We ran DFT-r2SCAN on a (010) slab of RbHS (P2₁/m) (d_slab = 5.0 Å) and found that its calculated band gap Eg is 3.64 eV.
We ran SOGGA on Pb substituting for Sn (site 1 of 3) in Sn3Ge6Si (Cm) (1 in 9) (remark: doubtful: it includes the strain energy of another functional's geometry) and found that its ΔE_sub is 0.69 eV.
When MgYAl₄ (Immm) is calculated with MS-B86bl (remark: doubtful: it includes the strain energy of another functional's geometry), the heat of formation is -0.28 eV/atom.
We ran DFT-HSE06 on a (110) slab of Fr₂ScInCl₆ (Fm3̄m) (d_slab = 11.6 Å) and found that its mean NN distance is 2.779 Å, its slab thickness between the outermost nuclei is 11.01 Å and its closest atom–atom distance is 2.407 Å.
We ran DFT-HSE06 on a Cd substitutional on In (Cd_In) in Ti₂InN MAX phase (1 out of 8) and found that its ΔE_sub is 0.20 eV.
When Sn₄SeS₃ (Cm) is calculated with r2SCAN+rVV10, the photon energy at which the absorption coefficient reaches 10 μm⁻¹ is 1.589 eV, the 589 nm reflectivity is 47.50 %, the real part of the complex refractive index at 589 nm is 4.693, the imaginary part of the refractive index at 589 nm is 1.829, the real part of the complex refractive index at 193 nm is 1.233 and the imaginary part of the refractive index at 193 nm is 2.178.
We ran EAM (force field) on Pt₅Al (C2/m) and found that its bulk modulus B0 is 251 GPa.
When Cu substituting for Au in Mg3Au (P63cm) (1 in 6) is calculated with BLYP, the DOS near EF (about ±0.4 eV) is 0.314 states/eV per atom.
We ran DFT-r2SCAN on a neutral La interstitial (Laᵢ) in CaLa₂CSn (P4/mmm) (periodic cell with 30 atoms) and found that its DOS near EF (about ±0.4 eV) is 0.407 states/eV per atom.
We ran DFT-PBEsol on a neutral vacant Na site (Va_Na) (site 1 of 2) in Na₂MnSnSe₄ (P4̄) (periodic cell with 32 atoms) and found that its total spin magnetic moment of the cell is 1 μ_B and its largest single-site spin moment (m_max) is 4.145 μ_B.
We ran DFT-HSE06 on MgAg₆Bi (P6̄m2) and found that its DOS near EF (about ±0.4 eV) is 0.300 states/eV per atom.
When La₂PtPdP₂ (P6̄m2) is calculated with r2SCAN+SOC, the DOS near EF (about ±0.4 eV) is 0.330 states/eV per atom.
We ran DFT-r2SCAN on a (001) slab of CaCO₃ (P1̄) (d_slab = 12.5 Å) and found that its specific surface energy is 0.42 J m-2. Experimentally, CaCO3 (R-3c) has a surface energy of 0.23 J/m² (single crystal, 298 K).
We ran DFT-HSE06 on a film, in (0001) orientation, of Pt₃Au₂ (≈12-Å-thick layer, film plane {111} in the underlying cubic frame, outermost Pt exchanged for Cu) and found that its DOS near EF (about ±0.2 eV) is 0.268 states/eV per atom.
We ran DFT-HSE06 on a (010) slab of Sc₃NiCu₂ (Cmmm) (d_slab = 6.7 Å) (remark: doubtful: it includes the strain energy of another functional's geometry) and found that its specific surface energy is 1.41 J m-2.
When an Al substitutional on C (Al_C) in CdCN₂ (R3̄m) (1 out of 16) is calculated with DFT (LDA) (remark: doubtful: it includes the strain energy of another functional's geometry), the ΔE_sub is 1.73 eV.